DFT results

According to DD-r2SCANH, a neutral oxygen vacancy (site 1 of 3) in La₂Ti₂O₇ [C2/m, monoclinic] (33-atom host supercell) has a computed occupied-unoccupied gap of 3.657 eV.

According to rVV10, a germanium atom occupying a gallium lattice site (site 4 of 7) in ordered Ga₀.₈₇₅Al₀.₁₂₅Se₀.₆₂₅S₀.₃₇₅ [P3m1, trigonal] (1 out of 21) has a substitution energy of 1.5 eV.

According to PET-OMat-S (machine-learned potential), Fe5Ni4Ir2Ga [P1] has a mean atomic volume of 12 A^3/atom.

At the r2SCAN-L level, MoSnSe₄ [Pmmn, orthorhombic] (remark: doubtful: it includes the strain energy of another functional's geometry) shows a ΔEf of -0.3 eV/atom.

At the PBEsol+D3(BJ) level, a neutral sulfur-on-selenium antisite defect in AlPS₂Se₂ [P222, orthorhombic] (24-atom host supercell) shows a computed largest gap near EF of 1.568 eV and a computed occupied-unoccupied gap of 1.568 eV.

According to SCAN+rVV10, a neutral arsenic vacancy (site 1 of 2) in La₈As₄PSe₃ [R3̄m, rhombohedral] (32 atoms per supercell, pure elements as reference) (remark: doubtful: it includes the strain energy of another functional's geometry) has a ΔEf of 4.2 eV.

At the PBEsol level, a bromine atom occupying an oxygen lattice site (3-fold site) in GdNbO₄ [C2/c, monoclinic] (1 out of 16) shows a total magnetic moment per cell of 27 Bohr magnetons and a largest local spin magnetic moment μ_spin of 6.859 Bohr magnetons.

According to r2SCAN, CoAuCuSn₃ [P3̄m1, trigonal] has a computed bandgap of 0.0 eV.

At the r2SCAN level, an iron atom occupying a ruthenium lattice site in V₅RuGe₂ [P4̄m2, tetragonal] (1 out of 4) shows a lattice parameter a of 4.698 Å, a unit cell dimension c of 4.734 Å, an avg. dopant–NN distance (14 neighbors) of 2.723 Å and a relative variation of the volume per atom of -0.852 %.

According to rVV10, FeNb₂Te₆ [C2/m, monoclinic] has an average distance between Te and its 3 nearest neighbours of 2.829 Å.

In experiments on bulk Nb3Au (A15, Pm-3n), the band gap is 0 eV (a metal, no gap). According to HSE06, the (110) surface of Nb₃Au [P4/mmm, tetragonal] (film thickness 9.5 Å) has a computed bandgap of 0.0 eV.

According to PBEsol, NiCr₂S₄ [C2/m, monoclinic] has a computed bandgap of 0.0 eV.

According to HSE06, the (110) surface of HfZr₂Cu [P4/mmm, tetragonal] (film thickness 6.7 Å) has a computed bandgap of 0.0 eV.

At the HSE06 level, Cs₂SrCdAs₂ [P4̄m2, tetragonal] shows a computed largest gap near EF of 1.221 eV and a computed occupied-unoccupied gap of 1.221 eV.

According to r2SCAN+rVV10, a titanium atom occupying a copper lattice site in CuO [P4₂/mmc, tetragonal] (1 out of 16) has a N(E) within ~0.4 eV of EF of 0.243 states/eV per atom, a spin polarisation near the Fermi level of -32.63 % and a largest local spin magnetic moment μ_spin of 0.569 Bohr magnetons.

At the r2SCAN level, the (110) surface of MoRh₂Zn [P4/mmm, tetragonal] (film thickness 3.9 Å) shows an average nearest-neighbor distance of 2.560 Å, a height difference between the highest and lowest nuclei in the film of 2.129 Å and a min. internuclear distance of 2.536 Å.

According to r2SCAN, the (001) surface of AuCu3Al2 [I41/amd] (17.2 Å film) has an E_surf of 1.8 J m⁻².

At the HSE06 level, the (0001) surface of Mg₄In₃ [P6₃/m, hexagonal] (film thickness 13.2 Å) shows a work function of 3.7 eV.

At the r2SCAN+rVV10 level, Bi substituting for Sn in PbSnO3 [R-3] (1 in 8) shows a total magnetic moment per cell of 1 Bohr magnetons and a largest local spin magnetic moment μ_spin of 0.157 Bohr magnetons.

At the SevenNet-l3i5+D3(BJ) (machine-learned potential) level, a tellurium atom occupying an antimony lattice site (site 3 of 4) in In₆PAsSb₄ [P1, triclinic] (1 out of 8) shows a substitution energy of -0.4 eV.

According to r2SCAN, the (010) surface of orthorhombic MnCoGe (film thickness 3.7 Å) has an average nearest-neighbor distance of 2.525 Å, a height difference between the highest and lowest nuclei in the film of 2.415 Å and a min. internuclear distance of 2.522 Å.

According to r2SCAN, a phosphorus atom occupying a tellurium lattice site (next to 3 Be and 1 Zn) in Be₃HgZn₂Te₆ [P3m1, trigonal] (1 out of 18) has a substitution energy of 1.2 eV.

According to r2SCAN, MgMnBr₆ [P1̄, triclinic] (remark: doubtful) has an electron effective mass of 1.13 mₑ.

According to PBEsol, NaSr₄B₃N₆ [Im3̄m, cubic] has a longitudinal sound speed in the polycrystalline material of 5.930 km/s, a S-wave velocity of the polycrystalline material of 3.337 km/s and a Debye temperature derived from elastic moduli of 448.4 K.